DFT results

crystal  symmetry  system  functional  remark  E_surf [J m⁻²]
ScNbC2  R-3m  (10-10) surface, 5.5 Å film  AM05  doubtful: it includes the strain energy of another functional's geometry  3.85